Computed values

Within r2SCAN, Na13Ac3C2P2 in P4/mmm is found to have a D_calc of 2.58 g/cc, an energy relative to competing phases of 60 meV per atom, an atomisation energy per atom of 2.66 eV per atom and a density of states at the Fermi level of 0.43 per eV per atom.
Within HSE06, PbGeO₃ in P4mm, No. 99 is found to have a ΔH_f of -1.35 eV per atom.
Within r2SCAN+rVV10, RbHgAuSe2 in Cmme is found to have a conduction-band density of states effective mass of 0.50 mₑ, a smallest principal value of the conduction-band effective mass tensor of 0.21 mₑ, an effective electron mass m_n* in the direction of largest mass of 0.84 mₑ, a vertical energy gap from the conduction band edge to the next band up of 0.48 eV, a m*_DOS,h of 1.12 mₑ and a smallest principal effective mass of holes of 0.42 mₑ.
Tl₂CoPt₃Se₆ in P-3m1, No. 164 was studied in linear response in r2SCAN, where its electron-phonon coupling constant λ equals 0.36.
Within r2SCAN, Ti₅Al₂C₃ MAX phase is found to have a ΔH_f of -0.85 eV per atom.
Within HSE06+D3, SbI3 in R-3 is found to have a ΔH_f of -0.33 eV per atom. Measurements on SbI3 (R-3) find a formation enthalpy of -100 kJ/mol (298 K).
Mg₂IrH₃ in P4/mmm, No. 123 was studied in r2SCAN, where its average volume per atom equals 11.2 Å^3/atom.
Within r2SCAN, LiBaIn₄ in Pmma, No. 51 is found to have a ΔH_f of -0.39 eV per atom.
Within derived from G0W0 from r2SCAN (with r2SCAN's spin-orbit coupling added), BaHgOTe in Cmc21 is found to have a calculated distance of the quasiparticle gap (G₀W₀ with SOC) from 1.7 eV of 0.08 eV.
Within r2SCAN, LaPdGe₃ in I4mm, No. 107 is found to have a ΔH_f of -0.71 eV per atom.
Within HSE06, ordered Cs₂Te₀.₅S₂.₅ in P1, No. 1 is found to have a calculated smallest valence-to-conduction band separation at the same k-point of 2.24 eV and a calculated band gap in the presence of spin-orbit coupling of 2.23 eV.
KIO₃ in R3, No. 146 was studied in r2SCAN, where its D_calc equals 4.00 g/cc and its atomisation energy per atom equals 3.12 eV per atom. As measured, KIO3 (P1) has a density of 3930 kg/m³ (305 K).